Computed values

According to PBEsol, Ni₅AuSn₆ (R-3, rhombohedral) has a bulk modulus B_0 of 123 GPa.
According to PBEsol, MgHg4Se3Te2 (R3m) has a lowest optical-branch frequency at the BZ center (negative for an imaginary mode) of 15.49 1/cm.
According to PBEsol, MgAl2ZrO6 (P-3m1) has a c33 of 279.8 GPa, a c44 of 97.12 GPa, a VRH Poisson's ratio of 0.308, a speed of sound (longitudinal, polycrystalline) of 8.307 km s⁻¹, a speed of sound (shear waves, polycrystal) of 4.375 km s⁻¹ and a Debye temperature (elastic) of 663.9 K.
According to HSE06+BSE, PH4Br (P4/nmm) has a refractive index at 589 nm including excitonic effects of 2.203.
At the r2SCAN level, YRhNiB₂C (I-4m2, tetragonal) shows a ρ_ab (phonon-limited, 300 K) of 13.74 uOhm cm, a phonon resistivity ρ_ph parallel to c at room temperature of 13.62 uOhm cm, an e-ph coupling constant of 0.200 and an electron mean free path (EMFP) at room temperature of 17.18 nm.
At the PBEsol level, Ti₃Ir₂PdGaAl₂ (Amm2, orthorhombic) shows a lowest optical-branch frequency at the BZ center (negative for an imaginary mode) of 94.89 1/cm.
At the PBEsol level, Mg₃CdTe₂S₂ (Cmm2, orthorhombic) shows a total (electronic + ionic) dielectric constant of 8.5.
According to LDA, Al4Se3S2 (C2/m) has a mean atomic volume of 18.9 Å^3/atom.
According to PBEsol, YAuSSe (Cmm2) has an isotropic shear modulus μ (Hill approximation) of 29.12 GPa, a Young's modulus (Voigt–Reuss–Hill average) of 76.40 GPa, a VRH Poisson's ratio of 0.312, a speed of sound (longitudinal, polycrystalline) of 3.755 km s⁻¹ and a speed of sound (shear waves, polycrystal) of 1.965 km s⁻¹.
According to BEEF-vdW, TiPtS2Se2 (P-3m1) (at 6 GPa) has a calculated VBM–CBM gap of 0.00 eV.
At the PBEsol level, CaSe₂ (I4/mcm, tetragonal) shows a mean atomic volume of 23.7 Å^3/atom.
At the PBEsol level, Ta2Mo3N5 (P-6m2) shows an electronic density of states near the Fermi level (within about 0.2 eV) of 0.415 states/eV per atom, an isotropic shear modulus μ (Hill approximation) of 200.2 GPa, a Young's modulus (Voigt–Reuss–Hill average) of 508.1 GPa, a c11 of 645.9 GPa, a c12 of 173.9 GPa and a c13 of 230.2 GPa.
At the r2SCAN level, NaHgSbS4 (I-4) shows a volumetric mass density of 3.810 g/cm³, a mean NN distance of 2.441 Å, a lattice parameter a of 6.544 Å, a lattice parameter c of 9.639 Å and an average distance from the Sb site to its 4 nearest neighbors of 2.351 Å.
According to HSE06, η-manganese(II) nitride (I4/mmm, tetragonal) (-1.6% uniaxial deformation along [001]) has a calculated VBM–CBM gap of 0.00 eV.
At the HSE06 level, CaZnOTe (P63mc) (on the lattice of SrZnOTe) shows a calculated VBM–CBM gap of 2.46 eV.
At the rev-vdW-DF2 level, Sc₃RuAl₃Sn₂ (P-62m, hexagonal) shows an electronic density of states near the Fermi level (within about 0.2 eV) of 0.341 states/eV per atom.
At the PBEsol+DMFT level, Ti₂ZnGe (I4/mmm, tetragonal) shows a largest local d moment surviving at long times in the paramagnet of 0.269 μ_B, a max. d-shell μ_inst of 1.675 μ_B and a quasiparticle mass enhancement of 1.285.
At the HSE06+BSE level, SrCaC2O6 (R-3) shows a binding energy of the lowest Q = 0 exciton of 3.083 eV, a lowest optically allowed excitonic transition energy of 5.659 eV and a refractive index at 589 nm including excitonic effects of 1.710.
According to r2SCAN, CdInSbSe (R3m, rhombohedral) has a formation energy of -0.47 eV atom⁻¹.
At the r2SCAN+rVV10 level, HfTiNi₆ (P-6m2, hexagonal) (remark: doubtful: the average over energy may be far from the value at the Fermi level itself, and can even change the other way) shows an electronic density of states near the Fermi level (within about 0.2 eV) of 0.277 states/eV per atom.
According to PBEsol, LaTaO4 (P4/nbm) has a calculated VBM–CBM gap of 4.29 eV.
At the optB86b-vdW level, Hf₂TiMnAl₃ (P6mm, hexagonal) (+2% uniaxial deformation along [11-20]) shows an electronic density of states near the Fermi level (within about 0.2 eV) of 0.782 states/eV per atom, a spin polarization P close to the Fermi level of 32.68 %, a maximum spin magnetic moment on a single atom of 1.667 μ_B, a strain energy of 3.492 meV/atom and a uniaxial tensile stress (negative in compression) of 3.199 GPa.
According to SCAN, MgPtCu₂ (P4/mmm, tetragonal) has a formation energy of -0.47 eV atom⁻¹.
At the r2SCAN level, C54 TiSi2 (Fddd) (+1% biaxial strain in the (010) plane) shows a largest Ti–ligand distance in the first coordination shell of 2.775 Å and a lattice strain Δd/d_0 of the (010) planes of -0.128 %.